First-principles data

We ran HSE06 hybrid DFT on La8Ga7AlO24 (space group P-1, No. 2) and found that its net spin moment is 0.0 μ_B/atom.

When TaFeSi (space group Pnma, No. 62) (non-spin-polarized) is calculated with r2SCAN meta-GGA, the heat of formation is -0.5 eV/atom.